crystal & space group & functional & result & expt. \\
\hline
AgTaS$_2$ & P6$_3$mc & r2SCAN & calculated density 8.10 g/cm3; decomposition energy (negative if stable) 56 meV per atom; E$_{coh}$ per atom 5.04 eV atom⁻¹ & - \\
EuZrSe$_3$ & Pnma & r2SCAN & calculated density 6.29 g/cm3; decomposition energy (negative if stable) 8 meV per atom; E$_{coh}$ per atom 4.96 eV atom⁻¹; Fermi-level density of states 0.43 per eV per atom & - \\
PbThCl$_6$ & R$\bar{3}$ & PBE & calculated density 3.88 g/cm3; decomposition energy (negative if stable) 6 meV per atom; E$_{coh}$ per atom 4.06 eV atom⁻¹ & - \\
BiNiO(AsO$_4$) & P$\bar{1}$ & r2SCAN+U & calculated density 6.71 g/cm3; decomposition energy (negative if stable) -12 meV per atom & - \\
Rb$_4$Tl$_4$ZnO$_5$ & I$\bar{4}$ & r2SCAN+rVV10 & calculated density 6.23 g/cm3; decomposition energy (negative if stable) 196 meV per atom; E$_{coh}$ per atom 3.04 eV atom⁻¹ & - \\
Zn3CrS4 & P-43m & r2SCAN & calculated density 3.90 g/cm3; decomposition energy (negative if stable) 119 meV per atom; E$_{coh}$ per atom 3.31 eV atom⁻¹; Fermi-level density of states 0.22 per eV per atom & - \\
HfNi4Si & Cmmm & r2SCAN & calculated density 9.87 g/cm3; decomposition energy (negative if stable) 36 meV per atom; E$_{coh}$ per atom 5.51 eV atom⁻¹; Fermi-level density of states 0.59 per eV per atom & - \\
SnBr$_3$ & R$\bar{3}$ & r2SCAN+rVV10 & calculated density 4.72 g/cm3; E$_{coh}$ per atom 2.71 eV atom⁻¹ & - \\
Mn$_2$Fe$_4$AlS$_8$ & C2 & r2SCAN & calculated density 3.35 g/cm3; E$_{coh}$ per atom 4.25 eV atom⁻¹; Fermi-level density of states 0.513 per eV per atom & - \\
La$_5$PbBi$_2$ & Ama2 & r2SCAN & calculated density 7.82 g/cm3; decomposition energy (negative if stable) 11 meV per atom; E$_{coh}$ per atom 4.30 eV atom⁻¹; Fermi-level density of states 0.61 per eV per atom & - \\
NaTlS & R$\bar{3}$m & r2SCAN+rVV10 & calculated density 5.32 g/cm3; E$_{coh}$ per atom 3.00 eV atom⁻¹ & - \\
Ca$_2$MnPCl$_3$ & P3m1 & r2SCAN+rVV10 & calculated density 2.63 g/cm3; E$_{coh}$ per atom 4.33 eV atom⁻¹ & - \\
Pb$_3$WO$_6$ & R3 & r2SCAN+rVV10 & calculated density 9.76 g/cm3; decomposition energy (negative if stable) 60 meV per atom; E$_{coh}$ per atom 5.21 eV atom⁻¹ & - \\
Au$_3$In & I4/mmm & r2SCAN & calculated density 15.95 g/cm3; decomposition energy (negative if stable) 8 meV per atom; E$_{coh}$ per atom 3.30 eV atom⁻¹; Fermi-level density of states 0.29 per eV per atom & - \\
AuMo$_2$S$_4$Br & Cmm2 & r2SCAN+rVV10 & calculated density 5.93 g/cm3; decomposition energy (negative if stable) 28 meV per atom; E$_{coh}$ per atom 4.44 eV atom⁻¹ & - \\
NiWTe & P2$_1$/m & PBE & calculated density 10.18 g/cm3; decomposition energy (negative if stable) 140 meV per atom; E$_{coh}$ per atom 5.18 eV atom⁻¹; Fermi-level density of states 0.55 per eV per atom & - \\
K$_2$SnCl$_6$ & P2$_1$/c & r2SCAN+rVV10 & calculated density 2.79 g/cm3; decomposition energy (negative if stable) -121 meV per atom; E$_{coh}$ per atom 3.26 eV atom⁻¹ & K2SnCl6 (cubic, Fm-3m): density 2.71 g/cm³ \\
SiS$_2$ & P3$_1$21 & rev-vdW-DF2 & calculated density 2.40 g/cm3; decomposition energy (negative if stable) 109 meV per atom & SiS2 (orthorhombic, Ibam): density 2.02 g/cm³ \\
NaCaBiO3 & P31 & r2SCAN+rVV10 & calculated density 6.17 g/cm3; decomposition energy (negative if stable) 29 meV per atom; E$_{coh}$ per atom 4.49 eV atom⁻¹ & - \\
PaPtGe & P$\bar{6}$m2 & r2SCAN & calculated density 13.74 g/cm3; decomposition energy (negative if stable) 12 meV per atom; E$_{coh}$ per atom 6.26 eV atom⁻¹; Fermi-level density of states 0.83 per eV per atom & - \\
RbSbF$_6$ & Cmcm & PBE & calculated density 2.17 g/cm3; decomposition energy (negative if stable) 12 meV per atom; E$_{coh}$ per atom 3.84 eV atom⁻¹ & - \\
KSrCeBiO$_6$ & F$\bar{4}$3m & r2SCAN & calculated density 6.04 g/cm3; decomposition energy (negative if stable) 44 meV per atom; E$_{coh}$ per atom 4.95 eV atom⁻¹ & - \\
Na2CdO2 & Pnma & r2SCAN & calculated density 4.38 g/cm3; decomposition energy (negative if stable) 19 meV per atom; E$_{coh}$ per atom 3.11 eV atom⁻¹ & - \\
SrBiO$_3$ & R$\bar{3}$ & r2SCAN+U & calculated density 7.30 g/cm3; decomposition energy (negative if stable) 22 meV per atom & - \\
Sc2IrPd & Fm-3m & PBE & calculated density 9.24 g/cm3; decomposition energy (negative if stable) -26 meV per atom; E$_{coh}$ per atom 5.81 eV atom⁻¹; Fermi-level density of states 0.51 per eV per atom & - \\
Cs$_3$ThO$_3$I & P6$_3$/m & r2SCAN & calculated density 4.54 g/cm3; decomposition energy (negative if stable) 133 meV per atom; E$_{coh}$ per atom 4.57 eV atom⁻¹ & - \\
ZrCu$_2$P$_2$ & P$\bar{3}$m1 & r2SCAN & calculated density 6.04 g/cm3; decomposition energy (negative if stable) -93 meV per atom; E$_{coh}$ per atom 4.83 eV atom⁻¹; Fermi-level density of states 0.11 per eV per atom & - \\
DyAsS & Pnma & r2SCAN & calculated density 7.22 g/cm3; decomposition energy (negative if stable) -61 meV per atom; Fermi-level density of states 0.01 per eV per atom & - \\
CaAuIn & P$\bar{6}$2m & r2SCAN & calculated density 8.20 g/cm3; decomposition energy (negative if stable) 12 meV per atom; E$_{coh}$ per atom 3.39 eV atom⁻¹; Fermi-level density of states 0.54 per eV per atom & - \\
LuO & Fm$\bar{3}$m & HSE06 & calculated density 12.23 g/cm3 & - \\
K$_2$AgCuF$_6$ & I4/mmm & r2SCAN & calculated density 4.13 g/cm3; E$_{coh}$ per atom 3.62 eV atom⁻¹ & - \\
CoVO3 & Pnma & r2SCAN+rVV10 & calculated density 5.21 g/cm3; decomposition energy (negative if stable) 13 meV per atom; E$_{coh}$ per atom 5.80 eV atom⁻¹ & - \\